RuTi in Pm$\bar{3}$m, gallium impurity atoms dissolved, element-rich limits at μ$_i$ = μ$_i$(pure element) or where a vacancy formation energy reaches zero, other compounds neglected
functional: r²SCAN
remark: this method missed its lab check; this route is in doubt
equilibrium activation energy of diffusion by Ru vacancies, from its most stable site (Ru-rich): 9.62 eV
equilibrium activation energy of diffusion by Ti vacancies, from its most stable site (Ru-rich): 4.98 eV
equilibrium activation energy of diffusion by Ru vacancies, from its most stable site (Ti-rich): 5.38 eV
equilibrium activation energy of diffusion by Ti vacancies, from its most stable site (Ti-rich): 7.53 eV

freestanding (111)-oriented ZrO$_2$ thin film 6 cation layers thick, cut from the ferroelectric orthorhombic Pca2_1 phase, polarization along c, 1 OH⁻ added on the face P points toward and 1 H⁺ on the face it points away from, 2 Gd replacing Zr with 1 O vacancy per 46 Å² cell, dopants in the first cation layer of the face P points toward
functional: r²SCAN+rVV10
remark: not checked against measurements; includes a lasting rearrangement of the host
mean change on doping in the bond vectors of cation layer 1 (counted from the polarization's positive face): 0.53 Å
mean change on doping in the bond vectors of cation layer 2 (counted from the polarization's positive face): 0.12 Å
mean change on doping in the bond vectors of cation layer 3 (counted from the polarization's positive face): 0.03 Å
mean change on doping in the bond vectors of cation layer 4 (counted from the polarization's positive face): 0.01 Å
mean change on doping in the bond vectors of cation layer 5 (counted from the polarization's positive face): 0.00 Å
mean change on doping in the bond vectors of cation layer 6 (counted from the polarization's positive face): 0.00 Å